Simulation summary

formula & case & method & remark & result \\
\hline
non-crystalline In–Ga–Zn oxide with [In]:[Ga]:[Zn] = 2:2:1 & O atom (bonded to 1 In, 2 Ga and 1 Zn; 3.29 Å from the defect) at interstitial H (charge -1; as a hydroxyl; nearest metals Ga at 2.6 Å, In at 2.6 Å, Ga at 2.6 Å, In at 2.7 Å and Ga at 3.1 Å) & HSE06 on r2SCAN geometries & such values missed their lab check; a learned potential made the glass; it may ionize in a larger cell; metals trap two of the electrons, and in HSE06 such forms are almost never as stable as charge +1 & ¹⁷O C_Q 3.85 MHz \\
Br-loss channel forming SeO$_2$Br⁻ in DEA to gaseous SeO$_2$Br$_2$ & - & B2GP-PLYP-D3(BJ)//ωB97X-D3(BJ) & not checked against measurements & reaction threshold energy from thermochemistry at 0 K -3.06 eV \\